Computed values

We ran r²SCAN on VMnSb2O8 [Cmmm, orthorhombic] and found that its computed VBM–CBM gap is 0.00 eV.

When a (001)-oriented surface of LaPdGe2 (lanthanum palladium germanide) [Cmcm, orthorhombic] (6.6 Å thick layer) is calculated with HISS, the computed VBM–CBM gap is 0.00 eV.

When the (100) surface of TaRuCo2 [I4/mmm] (5.5 Å film) is calculated with HSE, the computed VBM–CBM gap is 0.00 eV.

When Li2IrSi3 (lithium iridium silicide) [P63/mmc, hexagonal] is calculated with HSE, the computed VBM–CBM gap is 0.00 eV. Experiment gives Li2IrSi3 (phase not stated) a band gap of 0 eV (a metal, no gap).

When a (010)-oriented surface of Y3Ag2Si4 (yttrium silver silicide) [C2/m, monoclinic] (8.4 Å thick layer) is calculated with GGA-PBEsol, the computed VBM–CBM gap is 0.00 eV.

When Hf2ZrN2 (hafnium zirconium nitride) [R3m, rhombohedral] is calculated with HSE12s, the computed VBM–CBM gap is 0.00 eV.

When Al3In2GaSe6 (aluminum indium gallium selenide) [Cm, monoclinic] is calculated with TASK, the computed VBM–CBM gap is 2.37 eV.

We ran r²SCAN on Sc2Bi2TeSe [P4mm] and found that its computed VBM–CBM gap is 0.00 eV.

When GaIn2P2As [I-4m2, tetragonal] is calculated with r²SCAN, the computed VBM–CBM gap is 0.85 eV.

We ran r²SCAN on ScAu4 [I4/m] and found that its computed VBM–CBM gap is 0.00 eV.

We ran v2-sregTM on the (010) TlAg2AsS4 surface [I222, orthorhombic] (10.1 Å thick layer) and found that its computed VBM–CBM gap is 1.17 eV.

We ran SOGGA on Ge2Si5C [Cm] and found that its computed VBM–CBM gap is 0.00 eV.

When the (101) intermetallic CrAl surface [P4/nmm, tetragonal] (10.6 Å thick layer) is calculated with rMGGAC, the computed VBM–CBM gap is 0.00 eV.

We ran HSE06+D3(BJ) on ZrSnTe4 (zirconium tin telluride) [Cmc21, orthorhombic] and found that its computed VBM–CBM gap is 0.64 eV.

We ran HSE on a (100)-oriented surface of Ba2Cu3O5 (barium copper oxide) [Cmmm, orthorhombic] (7.9 Å thick layer) and found that its computed VBM–CBM gap is 0.00 eV.

We ran r²SCAN on a (110)-oriented surface of Ni2AgSi (nickel silver silicide) [P4/mmm, tetragonal] (5.8 Å thick layer) and found that its computed VBM–CBM gap is 0.00 eV.

We ran r²SCAN+D4 on the (10-10) surface of CuAuO2 [P63/mmc] (10.3 Å film) and found that its computed VBM–CBM gap is 0.00 eV.

We ran HSE on a (110)-oriented surface of K2NiO2 (potassium nickel oxide) [I4/mmm, tetragonal] (11.1 Å thick layer) and found that its computed VBM–CBM gap is 3.74 eV.

When lithium hexafluorostannate (Li2SnF6) [C2/m, monoclinic] is calculated with HSE, the computed VBM–CBM gap is 7.71 eV.

When the (110) AgScBaS2Se surface [Cmcm, orthorhombic] (3.8 Å thick layer) is calculated with HSE, the computed VBM–CBM gap is 1.98 eV.

When the (11-20) surface of Y3N2 [R-3m] (3.5 Å film) is calculated with r²SCAN+SOC, the computed VBM–CBM gap is 0.00 eV.

When BiCuRb2Cs3Sb [R3m, rhombohedral] is calculated with HSE, the computed VBM–CBM gap is 1.25 eV.

We ran HSE on a (110)-oriented surface of MnRhTe (manganese rhodium telluride) [F-43m, cubic] (8.6 Å thick layer) and found that its computed VBM–CBM gap is 0.00 eV.

We ran PBE0 on SiGe [P21, monoclinic] and found that its computed VBM–CBM gap is 1.64 eV. When Si0.5Ge0.5 (alloy, amorphous) is measured, the optical gap is 1.43 eV (film, hydrogenated a-Si,Ge:H, about 50 at.% Ge, magnetron sputtered, Tauc plot).

We ran r²SCAN on the (001) intermetallic Fe5Co6Al surface [Immm, orthorhombic] (17.9 Å thick layer) and found that its computed VBM–CBM gap is 0.00 eV.

When Ni5MgAsP [C2/c, monoclinic] is calculated with HSE03, the computed VBM–CBM gap is 0.00 eV.

We ran GGA-PBEsol on a (010)-oriented film of intermetallic La3In2 (thickness t ≈ 7 Å) and found that its computed VBM–CBM gap is 0.00 eV.

We ran LDA on the (101) intermetallic Ti4Fe surface [I4/m, tetragonal] (11.0 Å thick layer) and found that its computed VBM–CBM gap is 0.00 eV.

We ran HSE on Sn2Zn2AsP2Sb [P1, triclinic] and found that its computed VBM–CBM gap is 0.89 eV.

When IrF3 [R-3c] is calculated with HSE, the computed VBM–CBM gap is 3.14 eV.

When the (11-20) surface of V3Ru3Ga2 [R3m] (8.4 Å film) is calculated with GGA-PBEsol, the computed VBM–CBM gap is 0.00 eV.

We ran r²SCAN+SOC on the (001) intermetallic La2HfZrPt2 surface [Ibam, orthorhombic] (4.7 Å thick layer) and found that its computed VBM–CBM gap is 0.00 eV.